| formula | symmetry | case | functional | remark | result |
|---|---|---|---|---|---|
| eta-Zr4Ru2N | - | at 16 GPa | LAK | - | calculated electronic band gap 0.0 eV |
| PbAl2TiO6 | I-42m | at 10 GPa | DFT-HSE06 | - | calculated electronic band gap 1.6 eV |
| Al2PAs | R3m | - | GFN1-xTB (tight binding) | - | G_VRH 33.57 GPa; E_Hill 86.61 GPa; single-crystal elastic constant C11 122.1 GPa; single-crystal elastic constant C12 47.34 GPa; single-crystal elastic constant C13 38.04 GPa; single-crystal elastic constant C33 127.5 GPa |
| ordered In0.5Ga0.5AlS3 | #8 | - | DFT-r2SCAN | doubtful | orientationally averaged effective hole mass (harmonic average) 1.022 m_0 |